Simulation summary

## monoclinic CaCd2S3 in C2/m
PBEsol results
isotropic aggregate VS: 2.650 km/s
θD from elastic constants: 321.8 K

## orthorhombic NbGeO4 in Cmmm, (001)-plane biaxial strain: +2%, cell clamped out of plane
HSE06 results
calculated VBM–CBM gap: 0.00 eV